First-principles data

HSE06 run on calcium vanadium oxide CaV2O5 (Pmmn), Ir-for-vanadium substitution, 1 out of 8 finished: calculated max. energy gap near E_F = 1.283 eV, calculated gap between the highest occupied and lowest unoccupied levels = 1.283 eV, total spin moment m_s of the cell = 0.000 μB, maximum local spin moment = 0.816 μB
HSE06 run on Ag2ClBr (I-42d) finished: calculated direct band gap = 2.409 eV
r2SCAN run on RuNi4 intermetallic (I4/m), (110) slab, t_film = 11.9 Å finished: workfunction = 4.65 eV
HSE06 run on delafossite copper gallium oxide, S-for-O substitution, doped with 12.5% sulfur finished: unit-cell parameter a = 3.058 Å, lattice constant c = 17.68 Å, mean distance between the dopant and its 4 nearest neighbours = 2.175 Å, ΔV_atom/V_atom = 8.704 %
HSE06 run on WNiIrCo (Ama2) (remark: doubtful: the cells may be in different spin or electronic states, so their differences needn't come from the stated change) finished: WIr2Co–WNi2Co mixing energy (Ama2 endmembers as reference) = -88.97 meV per atom
PET-MAD-S 1.6 (machine-learned potential) run on Al3As4Ga2P (Imm2) finished: volume per atom = 22.4 Å^3/atom
r2SCAN+SOC run on D019 SnTi3, Al-for-Sn substitution, 1 out of 6 finished: substitutional energy = 0.09 eV
HSE12 run on Sr9In3O2 (P-3m1), neutral In-on-Sr antisite (12-fold site), 28-atom cell finished: DOS near E_F (about ±0.4 eV) = 0.592 states/eV per atom
PBEsol run on niobium molybdenum chromium carbide NbMoCr2C2 (P4mm) finished: DOS near E_F (about ±0.2 eV) = 0.687 states/eV per atom, G_VRH = 160.8 GPa, E_VRH = 407.0 GPa, elastic tensor component C11 = 472.5 GPa, elastic tensor component C12 = 223.0 GPa, elastic tensor component C13 = 173.7 GPa
vdW-DF3-opt1 run on Zr8Cu intermetallic (I4/mmm), (100) slab, t_film = 18.9 Å finished: workfunction = 3.61 eV
SevenNet-l3i5 (machine-learned potential) run on barium magnesium titanium oxide BaMg2Ti2O7 (Cmm2) finished: largest normal-mode wavenumber at the simulation cell's Brillouin-zone center = 736.9 cm^-1
HSE06 run on hexagonal perovskite Ba5Nb4O15, Ag-for-Nb substitution (6-fold site), 1 out of 4 finished: substitutional energy = 13.83 eV